First-principles data

Q: What does hybrid DFT (HSE06) give for the neutral O interstitial in monoclinic La2Ni (C2/m, monoclinic) (La-rich limit, 30-atom supercell) (remark: doubtful: it includes the strain energy of another functional's geometry)?
A: The defect formation enthalpy ΔHf is -3.36 eV.

Task: estimate the DFT (r2SCAN) result for a neutral Hf interstitial in Y5Hf3N8 (R-3m) (32-atom cell, from the pure elements).
Answer: defect formation enthalpy ΔHf 11.67 eV

Task: estimate the hybrid DFT (HSE06) result for a neutral Nb-site vacancy (site 2 of 2) in rhombohedral TaNb4VN6 (R3, rhombohedral) (pure-element reservoirs, 48-atom supercell) (remark: doubtful: it includes the strain energy of another functional's geometry).
Answer: defect formation enthalpy ΔHf 3.15 eV

Task: estimate the hybrid DFT (HSE06) result for a neutral Ni-site vacancy in orthorhombic Co5NiCu2 (Pmm2, orthorhombic) (pure-element reservoirs, 32-atom supercell) (remark: doubtful: it includes the strain energy of another functional's geometry).
Answer: defect formation enthalpy ΔHf 0.63 eV

Q: What does DFT (r2SCAN) give for a neutral La vacancy (site 2 of 2) in CaLa3Te4 (P63/mmc) (64-atom cell, from the pure elements)?
A: The defect formation enthalpy ΔHf is 1.58 eV.

Task: estimate the DFT (LDA) result for a neutral Ga-site vacancy in monoclinic InGaAlSb3 (Cm, monoclinic) (pure-element reservoirs, 36-atom supercell) (remark: doubtful: it includes the strain energy of another functional's geometry).
Answer: defect formation enthalpy ΔHf 2.43 eV

Q: What does r2SCAN+rVV10+SOC give for a neutral Mo-on-Ta antisite (next to 1 Mo, 3 Ta and 4 W) in Ta3W4Mo2 (P-3m1) (36-atom cell, from the pure elements) (remark: doubtful: it includes the strain energy of another functional's geometry)?
A: The defect formation enthalpy ΔHf is -0.05 eV.

Q: What does MS-B86bl give for neutral Zn on the Sb site in hexagonal Sc6ZnSb2 (P-62m, hexagonal) (pure-element reservoirs, 27-atom supercell) (remark: doubtful: it includes the strain energy of another functional's geometry)?
A: The defect formation enthalpy ΔHf is 2.11 eV.